VHfSe₂Te₂ (P3̄m1, No. 164) | PBEsol+SOC (remark: doubtful) | DOS within ~0.2 eV of E_F 0.604 states/eV per atom
zirconium(IV) sulfide (P6₃mc, No. 186) | QSGW | calculated bandgap energy 2.23 eV; vs experiment: ZrS2 (P-3m1): band gap = 1.7 eV
ordered LaP₀.₈Sb₀.₂ (C2/m, No. 12), -0.5% (001) biaxial strain | DFT (r2SCAN) | DOS within ~0.2 eV of E_F 0.102 states/eV per atom
La-Pd compound LaPd₅ (F4̄3m, No. 216) | hybrid DFT (HSE06) | Poisson's ratio (Voigt–Reuss–Hill average) 0.384 | polycrystalline longitudinal sound velocity 4.044 km/s | v_t (polycrystal) 1.756 km/s | θ_D from the mean sound velocity 225.0 K